| Compound | Symmetry | System | Theory | Remark | Surface energy [J/m2] |
|---|---|---|---|---|---|
| cubic AgGaInLa | F4̄3m | (110) facet, 7.5 Å film | HSE06 | doubtful: it includes the strain energy of another functional's geometry | 0.75 |